DFT results

At the DFT-PBEsol level, Re2CoSn3 in Cmmm shows a calculated bandgap of 0.00 eV.